Computed values

With PBE+SOC, we obtain for a freestanding sheet of BiSbSTe₂ (-0.5% biaxial strain in its plane) an ionisation energy of 5.1 eV.